Computed values

When F$\bar{4}$3m GaSb(100) on a P4/nmm BiOF(001) substrate is calculated with r2SCAN+rVV10 with HSE06 band edges (remark: this method missed its lab check), the CBO (film − the substrate) is 0.70 eV.